According to DD-RSH-CAM, ruthenium incorporated on the cadmium sublattice in CdMg3Te4 (P-43m) (alloy with ordered site occupancies) has a nearest-neighbour Ru–Te distance, charge state +1 of 2.73 angstrom, a ruthenium displacement from the lattice site in the +1 charge state of 0.02 angstrom, a nearest-neighbour Ru–Te distance, charge state 0 of 2.78 angstrom, a ruthenium displacement from the lattice site in the 0 charge state of 0.01 angstrom, a nearest-neighbour Ru–Te distance, charge state -1 of 2.78 angstrom and a ruthenium displacement from the lattice site in the -1 charge state of 0.01 angstrom. At the HSE level, interstitial Ru in Bi3SbTe6 (R-3m) (an ordered alloy) shows a nearest-neighbour Ru–Te distance, charge state +2 of 2.74 angstrom, a nearest-neighbour Ru–Te distance, charge state +1 of 2.76 angstrom and a nearest-neighbour Ru–Sb distance, charge state 0 of 2.72 angstrom.